a free-standing (100) film of 7 cation layers cut from rock salt (Fm-3m) MgO, 3×3 cell, bare, doped with 1 Ba for Mg per 79 Å² cell, dopants in the second cation layer by r2SCAN+rVV10 (remark: not checked against measurements; the k-mesh can miss a band edge) => ionisation energy (face near the dopants) 5.02 eV, ionisation energy (far face) 5.19 eV, electron affinity (face near the dopants) 1.37 eV, electron affinity (far face) 1.54 eV, theoretical band gap (counting any surface states) 3.65 eV
free-standing (001) slab of monoclinic (P21/c) Hf$_{0.5}$Zr$_{0.5}$O$_{2}$ with 6 cation layers, 3 H$_{2}$O adsorbed on each side of the slab per 27 Å² cell, alternating Hf and Zr cation planes by HSE06 on r2SCAN+rVV10 geometries (remark: not checked against measurements; some molecules are loosely bound and turn easily; sensitive to the arrangement of H; the k-mesh can miss a band edge) => ionisation energy (face with the higher vacuum level) 7.93 eV, electron affinity (face with the higher vacuum level) 2.38 eV, electron affinity (face with the lower vacuum level) 1.19 eV
free-standing (100) slab of monoclinic (P21/c) HfO$_{2}$ with 6 cation layers, both surfaces substituted, each with 1 × (3 O → 2 N) per 27 Å² by r2SCAN+rVV10 (remark: the same calculation in HSE06 missed its lab check; the k-mesh can miss a band edge) => ionisation energy (from the bulk band edge, mean of both faces) 5.96 eV
polar o-phase (Pca21) HfO$_{2}$ (111) film with 6 layers of metal ions and vacuum on both sides, polar axis ∥ c, per 1×2 cell of 90 Å²: 2 OH⁻ on the positive face, 2 H⁺ on the negative face, 2 La-for-Hf substitutions, 1 O vacancy, with La in the surface cation layer at the positive end of the polarization by one-shot HSE06 on r2SCAN+rVV10 orbitals and geometries (remark: not checked against measurements; sensitive to the arrangement of H; the k-mesh can miss a band edge) => ionisation energy (polarization's positive face) 7.16 eV, ionisation energy (polarization's negative face) 7.05 eV, electron affinity (polarization's positive face) 1.17 eV, electron affinity (polarization's negative face) 1.06 eV, theoretical band gap (counting any surface states) 5.99 eV
a free-standing (-111) film of 6 cation layers cut from monoclinic (P21/c) Hf0.5Zr0.5O2, Hf and Zr in alternate planes, with 2 H2O taken up on each face, doped with 1 Si for Hf per 44 Å² cell, dopants in the second cation layer at the face with the higher vacuum level before doping by one-shot HSE06 on r2SCAN+rVV10 orbitals and geometries (remark: not checked against measurements; sensitive to the arrangement of H; the k-mesh can miss a band edge) => ionisation energy (face with the higher vacuum level before doping) 6.68 eV, ionisation energy (face with the lower vacuum level before doping) 7.31 eV, electron affinity (face with the higher vacuum level before doping) 1.27 eV, electron affinity (face with the lower vacuum level before doping) 1.90 eV, theoretical band gap (counting any surface states) 5.40 eV
unsupported 6-cation-layer slab model of the rutile (P42/mnm) TiO$_{2}$ (110) surface, 2×1 lateral cell (38 Å²), no adsorbates, 1 substitutional Y at Ti sites and 1 H_i, dopants in cation layer 1 from the surface by r2SCAN+rVV10 (remark: not checked against measurements; the k-mesh can miss a band edge) => ionisation energy (face near the dopants) 6.38 eV, ionisation energy (far face) 7.62 eV, electron affinity (face near the dopants) 4.03 eV, electron affinity (far face) 5.28 eV, theoretical band gap (counting any surface states) 2.35 eV
a free-standing (201) film of 12 cation layers cut from antipolar orthorhombic (Pbca) ZrO2, indexed on a 10.1 × 5.3 × 5.1 Å cell, bare by r2SCAN+rVV10 (remark: the same calculation in HSE06 missed its lab check; the k-mesh can miss a band edge) => ionisation energy (from the bulk band edge, mean of both faces) 6.31 eV
unsupported 6-cation-layer Hf$_{0.5}$Zr$_{0.5}$O$_{2}$ (001) slab cleaved from the antipolar Pbca phase, indexed on a 10.0 × 5.2 × 5.1 Å cell, Hf and Zr in alternate planes, bare, doped with 1 Ge for Hf per 53 Å² cell, dopants in the middle layers by one-shot HSE06 on r2SCAN+rVV10 orbitals and geometries (remark: not checked against measurements; the k-mesh can miss a band edge) => ionisation energy (face with the higher vacuum level) 7.90 eV, ionisation energy (face with the lower vacuum level) 7.79 eV, electron affinity (face with the higher vacuum level) 2.82 eV, electron affinity (face with the lower vacuum level) 2.71 eV, theoretical band gap (counting any surface states) 5.08 eV
a free-standing (001) film of 6 cation layers cut from monoclinic (P21/c) HfO2, 2×1 cell, bare, doped with 2 Sm for Hf and 1 O vacancy per 53 Å² cell, dopants in the second cation layer by r2SCAN+rVV10 (remark: not checked against measurements; includes a move of the O vacancy to the surface; the k-mesh can miss a band edge; 4f levels left out) => ionisation energy (face near the dopants) 6.29 eV, ionisation energy (far face) 7.41 eV, electron affinity (face near the dopants) 2.79 eV, electron affinity (far face) 3.91 eV, theoretical band gap (counting any surface states) 3.50 eV
unsupported (01$\bar{1}$1) film of hexagonal (P-3m1) La$_{2}$O$_{3}$, 6 cation layers thick, p(2×1), on each face 3 O each exchanged for 2 F per 55 Å² cell, hkl on a = 3.9, b = 3.9, c = 6.1 Å by one-shot HSE06 on r2SCAN+rVV10 orbitals and geometries (remark: this method missed its lab check; the k-mesh can miss a band edge) => ionisation energy (from the bulk band edge, mean of both faces) 7.26 eV
unsupported 6-cation-layer HfO$_{2}$ (001) slab cleaved from the antipolar Pbca phase, indexed on a 10.0 × 5.2 × 5.0 Å cell, bare, doped with 1 Al for Hf and 1 interstitial H per 52 Å² cell, dopants in the middle layers by one-shot HSE06 on r2SCAN+rVV10 orbitals and geometries (remark: not checked against measurements; the k-mesh can miss a band edge) => ionisation energy (face with the higher vacuum level) 7.84 eV, ionisation energy (face with the lower vacuum level) 6.96 eV, electron affinity (face with the higher vacuum level) 2.65 eV, electron affinity (face with the lower vacuum level) 1.77 eV, theoretical band gap (counting any surface states) 5.19 eV
free-standing wurtzite (P6_3mc) GaN(0001) slab with 3 cation layers, adsorption of OH⁻ at the positive polar face and H⁺ at the opposite face, each at an areal density of 3 per 35 Å², 2×2 cell by HSE06 on r2SCAN+rVV10 geometries (remark: not checked against measurements; sensitive to the arrangement of H; the k-mesh can miss a band edge) => ionisation energy (polarization's positive face) 5.53 eV, electron affinity (polarization's positive face) 2.43 eV
a free-standing (101) film of 6 cation layers cut from tetragonal (P42/nmc) ZrO2, indexed on a 3.6 × 3.6 × 5.2 Å cell, bare, doped with 1 Ta for Zr and 1 N for O per 45 Å² cell, dopants in the outermost cation layer by r2SCAN+rVV10 (remark: not checked against measurements; the k-mesh can miss a band edge) => ionisation energy (face near the dopants) 6.82 eV, ionisation energy (far face) 6.92 eV, electron affinity (face near the dopants) 2.82 eV, electron affinity (far face) 2.91 eV, theoretical band gap (counting any surface states) 4.00 eV
free-standing (001) slab of monoclinic (P21/c) Hf$_{0.5}$Zr$_{0.5}$O$_{2}$ with 6 cation layers, layer-ordered Hf/Zr, (2×1) surface cell, no adsorbates, 2 Y on Hf sites with 1 O vacancy per 53 Å² cell, dopants in the middle layers by r2SCAN+rVV10 (remark: not checked against measurements; the k-mesh can miss a band edge) => ionisation energy (face with the higher vacuum level before doping) 7.96 eV, ionisation energy (face with the lower vacuum level before doping) 7.34 eV, electron affinity (face with the higher vacuum level before doping) 3.97 eV, electron affinity (face with the lower vacuum level before doping) 3.35 eV, theoretical band gap (counting any surface states) 3.98 eV
free-standing (001) slab of monoclinic (P21/c) ZrO$_{2}$ with 6 cation layers, La-doped on Zr sites in a 2×1 cell, 2 La and 1 O vacancy per 54 Å² cell, bare, dopants in the middle layers by r2SCAN+rVV10 (remark: not checked against measurements; the doped film is only metastable; the k-mesh can miss a band edge) => ionisation energy (face with the higher vacuum level) 8.14 eV, ionisation energy (face with the lower vacuum level) 7.77 eV, electron affinity (face with the higher vacuum level) 4.18 eV, electron affinity (face with the lower vacuum level) 3.81 eV, theoretical band gap (counting any surface states) 3.96 eV
free-standing (001) slab of monoclinic (P21/c) ZrO$_{2}$ with 6 cation layers, dopants in the second cation layer: 1 Y for Zr and 1 interstitial H in a bare 2×1 cell of 54 Å² by one-shot HSE06 on r2SCAN+rVV10 orbitals and geometries (remark: not checked against measurements; the k-mesh can miss a band edge) => ionisation energy (face near the dopants) 8.57 eV, ionisation energy (far face) 8.87 eV, electron affinity (face near the dopants) 3.10 eV, electron affinity (far face) 3.40 eV, theoretical band gap (counting any surface states) 5.47 eV